Simulation summary

| Crystal | Space group | Method | States at the Fermi level [per eV per atom] |
|---|---|---|---|
| SrMg6Sn2 | #123 | r2SCAN meta-GGA | 0.30 |
| Sc5MgZn4 | P4/mmm | r2SCAN meta-GGA | 0.85 |
| SrPtZn2Sn | #44 | r2SCAN meta-GGA | 0.48 |
| ScRh4Al3 | #123 | r2SCAN meta-GGA | 0.23 |